C_P-doped InAlP₂ (P-4m2) at 6.25% site fraction, 1.4×10²¹ C/cm³, neutral dopants arranged periodically in an ordered alloy, fixed undoped r2SCAN cell, without spin-orbit interaction by LAK on r2SCAN geometries (remark: the same calculation in HSE06 missed its lab check) → calculated change in the band gap on doping (between the host-like band edges) -0.018 eV
silicon segregated at the Cu(001)∥TiN(001) coincidence interface, Γ = 1/0.83 atoms/nm², 13:9 interface supercell, twisted by 33.7°, TiN lattice strained 1.5% and 1.5% by GGA-PBEsol (remark: not checked against measurements; an idealized interface, with no sites tried inside the TiN) → segregation energy from a substitutional site in bulk Cu (negative if bound) (most stable site) -0.28 eV
O vacancy with added S near the interface of monoclinic HfO₂(001) on amorphous SiO₂, z = 0.2 Å into m-HfO₂, with z = 0 at interface 1 by r²SCAN (remark: one site in one model; the defect moves or rebonds away from this site; includes a wider rearrangement of the stack; not checked against measurements) → binding energy (positive if bound) relative to a free S atom (charge +2 before and after) 1.68 eV, binding energy (positive if bound) relative to a free S atom (charge +1 before and after) 4.41 eV, binding energy (positive if bound) relative to a free S atom (Fermi level at the VBM of monoclinic HfO2) 1.68 eV
Sb-doped 4H-SiC (P6₃mc, 0.781% of C sites substituted, 3.8×10²⁰ cm⁻³), uncharged dopants in a regular array, each on a hexagonal site next to 4 silicon atoms, r2SCAN lattice as before doping, 3m symmetry at the dopant, SOC ignored by LAK on r2SCAN geometries (remark: not checked against measurements; another form is close in energy, and other methods may prefer it; its carriers are neither clearly free nor bound; the valence band edge is ill-defined) → calculated mean energy of the impurity band in the gap (above the valence band edge) 0.23 eV, calculated bottom of the impurity band in the gap (above the valence band edge) 0.07 eV, calculated top of the impurity band in the gap (above the valence band edge) 0.33 eV, filling of the impurity band in the gap 100 %, share on Sb of the impurity band in the gap 27 %, share on Sb's neighbors of the impurity band in the gap 10 %
Fe on Ga's site with added H near the interface of Si3N4 on the polar faces of GaN, 3.2 Å into the GaN from interface 1, the Ga face, (0001), of GaN against Si3N4 by r²SCAN (remark: one site in one model; one charge is only metastable; its depth differs with its charge; not checked against measurements) → transition level above valence band of GaN (0/-1) 3.11 eV
Si₃H₈* → SiH₃SiH₂SiH₂* + H* on F-precovered, Si-terminated tetragonal WSi₂(112) (14.5 F/nm²), 1.24 nm² surface supercell by harmonic transition-state theory on optB88-vdW//rev-vdW-DF2 (remark: the same calculation in rev-vdW-DF2 missed its lab check on clean surfaces' barriers; the layer has a lower arrangement that the search missed; the surface itself rearranges; counts from the reactant's rearranged layer; the top may be too high, as its layer is in a higher form than the reactant's; may include a further rebuilding of the surface) → log10 of the reaction probability per collision from the gas (300 °C, if the layer doesn't block it) -15.0
Cr at the Rh/TiN coincidence phase boundary with (111) planes facing each other and Ti-terminated TiN, Γ = 1/1.00 atoms/nm², 16:13 interface supercell, twisted by 13.9°, TiN lattice strained -0.4% and -0.4% by r²SCAN (remark: not checked against measurements; an idealized interface, with no sites tried inside the TiN; the conductor would break within itself first) → free-surface segregation energy from a substitutional site in bulk Rh (negative if bound) (solute on the TiN fracture surface) 1.26 eV
reconstructed adsorbate-free β-Ga₂O₃(010), recoil ejection of O from the surface, kick 25° from the outward normal at a random open azimuth to the outermost O, which has 2 O-Ga bonds to the surface, 1.37 nm² cell at 0 K by r²SCAN → mean length of its O-Ga bonds to the surface (before the kick) 1.83 Å, Bader charge of the kicked O (before the kick) -1.18 e, mean Bader charge of the Ga bonded to it (before the kick) 1.87 e
amorphous 5:1:3 indium-gallium-zinc oxide, O atom (bonded to 4 In; 3.77 Å from the defect) at an O vacancy with one H 2.4 Å away (charge -1; as H on metal; the missing O was bonded to 2 In, 1 Ga and 1 Zn; the metals nearest to the vacant site are In at 1.5 Å, In at 1.8 Å, Zn at 2.6 Å, Ga at 2.9 Å and Zn at 3.7 Å) by r²SCAN (remark: not checked against measurements; a learned potential made the glass; it may ionize in a larger cell; metals trap two of the electrons, and in HSE06 such forms are almost never as stable as charge +1; without the cell's charged background, about 0.2 eV higher per unit of positive charge; with the core hole its sign may differ) → initial-state O 1s binding-energy shift (relative to its element's mean in the defect-free film) -0.27 eV, initial-state O 1s binding-energy shift (relative to the same atom without the defect) 0.05 eV
AlN in the NaCl (B1) structure containing 16.7% beryllium and 16.7% zirconium on the metal sites, σ = 0, single SQS configuration, Al₃₂Be₈Zr₈N₄₈ by HSE06 on r2SCAN+rVV10 geometries (remark: this method missed its lab check) → calculated band gap (counting any defect levels) 2.89 eV
Sn-N scission by OH⁻ at an oxidized Sn nitride surface (aqueous, cluster model SnF₃-NHSn(OH)₃), 3 additional explicit water molecules, 1 M etchant, hydrolysis by ωB97M-V/SMD//B3LYP-D4 (remark: this method missed its lab check; no saddle was found, so a constrained structure stands in for it; includes the metal's uptake of water; the metal may hold too few waters; forms with a further bridge, which can be much lower, were left out) → Gibbs energy of the transition state relative to the separated reactants (Sn-N breaks, 25 °C) -159.7 kJ/mol
wurtzite GaN (space group P63mc), F on N's site next to Mn on Ga's site, charge +1, spin 5/2, about Cs symmetry, nucleus: Ga with 4 N at 1.92 to 1.96 Å, 3.12 Å from the atom with the most spin, mean of 2 alike by HSE → quadrupole coupling eQVzz/h of ⁶⁹Ga -6.85 MHz, field-gradient asymmetry η 0.10, net spin on the atom (in its Voronoi cell) 0.008 electrons, net s spin on the atom (in its PAW sphere) 0.002 electrons, net p spin on the atom (in its PAW sphere) 0.003 electrons, net d spin on the atom (in its PAW sphere) 0.002 electrons
AlTi₂C (space group P6₃/mmc), zirconium diffusion via vacancies, substituting for Al, as a complex with a vacant Al site by r²SCAN (remark: this method missed its lab check; an upper bound) → activation energy of diffusion at a fixed vacancy concentration 0.87 eV
reaction Ni(CH2CHCH2)(Cp)* → Ni(CH2CHCH)(Cp)* + H* on Al/Ni-terminated NiAl(110) precovered with 22.4 Ni per nm², 0.94 nm² surface supercell by harmonic transition-state theory on RPBE//rev-vdW-DF2 (remark: the surface itself rearranges; the layer rearranges into a higher form than its reference, and a lower one may exist; only an estimate, as no saddle converged; may be too fast, as any rise to the separated fragments isn't counted) → log10 of the reaction probability per collision from the gas (300 °C) 0.0
reaction Rh(acac)2* → Rh(acac)* + acac* on Al/Rh-terminated RhAl(110), acac: acetylacetonate by r2SCAN+rVV10//rev-vdW-DF2 (remark: the same calculation in rev-vdW-DF2 missed its lab check; the barrier may be too low, as DFT didn't follow the whole path; the barrier may be far too high, as the path may not begin at the reactant's lowest pose) → activation barrier from the adsorbed reactant 1.08 eV
zinc-blende InP (space group F-43m), Cr on In's site, in its lowest form at each charge by DD-r2SCAN → lowest principal value of the elastic dipole (positive if it expands the crystal) (charge -1, Fermi level at the valence band top) -6.4 eV, middle principal value of the elastic dipole (positive if it expands the crystal) (charge -1, Fermi level at the valence band top) -2.2 eV, highest principal value of the elastic dipole (positive if it expands the crystal) (charge -1, Fermi level at the valence band top) -2.2 eV
surface step Pt(COD)* + O* → Pt(cyclo[CH₂CH₂CHCHCH₂CHCHCH])* + OH* on Pt(111), cod: 1,5-cyclooctadiene by harmonic transition-state theory on optB88-vdW//rev-vdW-DF2 (remark: the same calculation in rev-vdW-DF2 missed its lab check on barriers) → log10 of the forward rate constant in s⁻¹ (200 °C, per site at unit coverages) 0.8, log10 of the forward rate constant in s⁻¹ (300 °C, per site at unit coverages) 3.0, log10 of the forward rate constant in s⁻¹ (400 °C, per site at unit coverages) 4.5, log10 of the backward rate constant in s⁻¹ (300 °C, per site at unit coverages) 6.5
SiO2 on the polar faces of Al0.25Ga0.75N, Al atom (bonded to 4 N at 1.87 to 1.89 Å; 1.9 Å from the defect's centre; 1.4 Å into the Al0.25Ga0.75N from the interface at the N face (000-1) of Al0.25Ga0.75N) at an N dangling bond (backed by two Al and one Ga) (charge 0; spin moment 1 μB; 1.0 Å into the Al0.25Ga0.75N from the interface at the N face (000-1) of Al0.25Ga0.75N) in a stack by HSE (remark: one small model of the interface) → intrinsic-atomic-orbital (IAO) charge of Al (ground state) 1.10 e
amorphous In-Ga-O with In:Ga = 1:5, O atom (bonded to 3 Ga; 3.29 Å from the defect) at an O vacancy holding one H (charge +1; as H on metal; the missing O was bonded to 1 In and 2 Ga; nearest metals Ga at 1.8 Å, In at 2.3 Å, Ga at 3.0 Å, Ga at 3.6 Å and Ga at 3.7 Å) by r²SCAN (remark: not checked against measurements; a learned potential made the glass; includes a lasting rearrangement of the glass; without the cell's charged background, about 0.2 eV higher per unit of positive charge; with the core hole its sign may differ) → initial-state O 1s binding-energy shift (relative to its element's mean in the defect-free film) 0.25 eV, initial-state O 1s binding-energy shift (relative to the same atom without the defect) -0.05 eV
aqueous conversion of [Ce(H3SiO4)2(H2O)6]⁺ (square antiprismatic, doublet, ligand bound by 2 O, protonated at O ×6) to [Ce(H3SiO4)2(H2O)4]⁺ (octahedral, doublet, ligand bound by 2 O, protonated at O ×6), balanced by liquid water; ligand, in any protonation state: silicate by LC-ωPBE-D3(BJ)/SMD//B3LYP-D4 with no outer waters (remark: not checked against measurements) → standard Gibbs energy change at 25 °C 2.2 kJ/mol
m-HfO₂(1̄11) chlorinated to 9.2 Cl per nm², top Hf atom (originally bonded to 4 O and 3 Cl) carrying 3 acnac (the surface has 3 Cl fewer; acnac = 4-iminopent-2-en-2-olate), surface unit cell of 1.31 nm² by r2SCAN+rVV10 (remark: includes the strain of a crowded layer) → Bader charge of the Hf atom 2.71 e, total Bader charge of the ligands -1.86 e, outward displacement of the Hf atom 2.85 Å, length of the Hf atom's shortest bond to the surface 2.10 Å, number of the Hf atom's remaining bonds to the surface 2
Cl–Ge(100)(2×1) with one Ge–Cl bond per dimer atom, Hf atom (in C8H24HfN4; bonded to 4 N, and to Cl of the surface) of reacted Hf(NMe2)4 (turned into C8H24ClHfN4 (with Cl from the slab, on Ge)), adsorbed at a surface density of 0.78 × 10¹⁴ per cm² by r2SCAN ΔSCF on r2SCAN+rVV10 geometries (remark: not checked against measurements; other products may be lower; less sure for a transition metal in a compound) → core-level Hf 4f7/2 binding-energy shift (relative to Hf bonded to 4 N in gaseous Hf(NMe2)4) 0.47 eV, initial-state part of the Hf 4f7/2 shift (relative to Hf bonded to 4 N in gaseous Hf(NMe2)4) 1.69 eV, final-state (screening) part of the Hf 4f7/2 shift (relative to Hf bonded to 4 N in gaseous Hf(NMe2)4) -1.22 eV
wurtzite Al0.75Sc0.25N with Zr on 6.25% of the cation sites and compensating vacancies on 2.08% of the cation sites, (0001) film at +1% biaxial strain, one quasi-random Al32Sc12Zr3N48 cell, uniform polarization reversal through the layered hexagonal structure by r2SCAN+rVV10 (remark: this method missed its lab check; real films switch at far lower fields) → intrinsic coercive field from the path's steepest slope (forward) 16.9 MV/cm, intrinsic coercive field from the path's steepest slope (backward) 16.2 MV/cm
perovskite SrHfO₃ supercell of 8 formula units with 1 Hf replaced by W and 1 Sr removed, space group P1, fully optimized lattice, most stable atomic arrangement found by DD-PBE0 on r2SCAN+rVV10 geometries (remark: not checked against measurements) → calculated band gap 4.38 eV